At the RPBE at r2SCAN's lattice level, Si on C's site next to a vacancy of C in 4H-SiC in P63mc (4H polytype, charge +1, C1 symmetry) shows an average distance between the defect Si atom and 4 neighboring Si atoms of 2.190 Å.